Within hybrid DFT (HSE06), Ca$_4$YScTe$_6$ (space group C2/m) is found to have a ΔH$_f$ of -1.7 eV per atom.
Within vdW-DF2, MgMn2HgTe4 (space group Pm) (remark: not the ground state) is found to have a net magnetic moment μ of 1.2 Bohr magnetons per atom.
Within DFT (r2SCAN), Co$_5$Si (space group Cmmm) is found to have a net magnetic moment μ of 1.4 Bohr magnetons per atom.
Within DFT (LDA), MgCd$_4$ZnSe$_6$ (space group P3m1) is found to have an electron effective mass m* of 0.07 mₑ.